Computed values

crystal	symmetry	theory	net spin moment [μB/atom]
FeCo3Ni3	Cm	GGA-PBEsol	1.34